ordered In0.5Ga0.25Al0.25Sb0.5As0.5 (Pmm2), superlattice, 2/2 stacking
functional: DFT (r2SCAN)
crystal density: 5.207 g/cm³
average nearest-neighbour interatomic distance: 2.606 angstrom
lattice parameter a: 4.324 angstrom
unit-cell edge length b: 4.333 angstrom
cell length c: 12.25 angstrom
average distance from Sb to its 4 nearest neighbors: 2.716 angstrom

In1 S1 Se1 Ta1 (Pmc2_1), superlattice, 2/2 stacking
functional: DFT (PBEsol)
crystal density: 7.780 g/cm³
average nearest-neighbour interatomic distance: 2.590 angstrom
lattice parameter a: 9.013 angstrom
unit-cell edge length b: 6.675 angstrom
cell length c: 5.773 angstrom
average distance from S to its 3 nearest neighbors: 2.454 angstrom

C1 Cr1 Fe1 N1 (P3m1), superlattice, 2/2 stacking
functional: DFT (PBE)
crystal density: 5.703 g/cm³
average nearest-neighbour interatomic distance: 1.933 angstrom
lattice parameter a: 3.347 angstrom
cell length c: 8.033 angstrom
average distance from N to its 4 nearest neighbors: 1.952 angstrom
average distance from C to its 4 nearest neighbors: 1.936 angstrom

ordered Cd0.25Mg0.75Se0.5S0.5 (Pm), superlattice, 2/2 stacking
functional: DFT (r2SCAN)
crystal density: 3.380 g/cm³
average nearest-neighbour interatomic distance: 2.500 angstrom
lattice parameter a: 7.179 angstrom
unit-cell edge length b: 4.151 angstrom
cell length c: 13.43 angstrom
cell angle beta (conventional cell): 90.03 °

As4 C1 Ge2 O2 Si1 (P1), superlattice, 2/2 stacking
functional: DFT (PBEsol)
crystal density: 4.668 g/cm³
average nearest-neighbour interatomic distance: 1.853 angstrom
lattice parameter a: 5.930 angstrom
unit-cell edge length b: 5.946 angstrom
cell length c: 11.84 angstrom
mean nearest-neighbor distance dNN(Si): 1.650 angstrom

Co2 Fe2 Ni2 Pd1 Pt1 (R3m), superlattice, 2/2 stacking
functional: DFT (PBE)
crystal density: 10.59 g/cm³
average nearest-neighbour interatomic distance: 2.522 angstrom
lattice parameter a: 2.662 angstrom
cell length c: 99.39 angstrom
average distance from Pt to its 12 nearest neighbors: 2.674 angstrom
average distance from Pd to its 12 nearest neighbors: 2.662 angstrom

HfZrTaNbSe8 (P2/m), 1 + 1 superlattice
functional: r²SCAN+D3(BJ)
crystal density: 6.939 g/cm³
average nearest-neighbour interatomic distance: 2.616 angstrom
lattice parameter a: 6.284 angstrom
unit-cell edge length b: 3.606 angstrom
cell length c: 12.41 angstrom
cell angle beta (conventional cell): 90.17 °

MnCo2Ni (P3m1)
functional: DFT (PBEsol)
crystal density: 9.381 g/cm³
average nearest-neighbour interatomic distance: 2.405 angstrom
lattice parameter a: 2.448 angstrom
cell length c: 7.894 angstrom
average distance from Mn to its 12 nearest neighbors: 2.429 angstrom

Au3 Cu1 Sb4 (P2/m)
functional: DFT (r2SCAN)
crystal density: 10.47 g/cm³
average nearest-neighbour interatomic distance: 2.755 angstrom
lattice parameter a: 5.479 angstrom
unit-cell edge length b: 4.351 angstrom
cell length c: 7.594 angstrom
cell angle beta (conventional cell): 91.44 °

zincblende gallium monoarsenide (F-43m)
functional: DFT (PBEsol)
crystal density: 5.295 g/cm³
average nearest-neighbour interatomic distance: 2.451 angstrom
lattice parameter a: 5.661 angstrom
average distance from As to its 4 nearest neighbors: 2.451 angstrom
lab value: density 5.32 g/cm³ (cubic, 298 K), a = 5.65 Å (300 K)

ordered In0.5Ga0.25Al0.25As0.5P0.5 (Pmm2), superlattice, 2/2 stacking
functional: DFT (PBE)
crystal density: 4.482 g/cm³
average nearest-neighbour interatomic distance: 2.486 angstrom
lattice parameter a: 4.124 angstrom
unit-cell edge length b: 8.251 angstrom
cell length c: 11.72 angstrom
average distance from As to its 4 nearest neighbors: 2.564 angstrom

tungsten sulfide selenide (R3m), superlattice, 2/2 stacking
functional: PBE+D3(BJ)
crystal density: 8.777 g/cm³
average nearest-neighbour interatomic distance: 2.452 angstrom
lattice parameter a: 3.220 angstrom
cell length c: 37.28 angstrom
average distance from S to its 3 nearest neighbors: 2.413 angstrom
average distance from Se to its 3 nearest neighbors: 2.531 angstrom

Au1 Mg1 Ni1 Zn1 (P4/mmm), superlattice, 2/2 stacking
functional: DFT (PBE)
crystal density: 9.502 g/cm³
average nearest-neighbour interatomic distance: 2.680 angstrom
lattice parameter a: 4.095 angstrom
average distance from Zn to its 12 nearest neighbors: 2.739 angstrom
average distance from Mg to its 12 nearest neighbors: 2.827 angstrom

Ag4 Al1 Mg1 Sc2 (P4/nmm), superlattice, 2/2 stacking
functional: DFT (PBEsol)
crystal density: 6.674 g/cm³
average nearest-neighbour interatomic distance: 2.830 angstrom
lattice parameter a: 4.639 angstrom
cell length c: 13.24 angstrom
average distance from Al to its 8 nearest neighbors: 2.821 angstrom
average distance from Mg to its 8 nearest neighbors: 2.879 angstrom

S1 Sn1 Te1 (P3m1)
functional: PBE+D3(BJ)
crystal density: 5.824 g/cm³
average nearest-neighbour interatomic distance: 2.745 angstrom
lattice parameter a: 3.854 angstrom
cell length c: 6.171 angstrom
average distance from Te to its 3 nearest neighbors: 2.921 angstrom

ordered Ba0.5Ca0.5Al2PbSi (P3m1), superlattice, 2/2 stacking
functional: DFT (PBE)
crystal density: 4.782 g/cm³
average nearest-neighbour interatomic distance: 2.730 angstrom
lattice parameter a: 4.397 angstrom
cell length c: 31.35 angstrom
average distance from Ca to its 9 nearest neighbors: 3.287 angstrom
average distance from Ba to its 9 nearest neighbors: 3.551 angstrom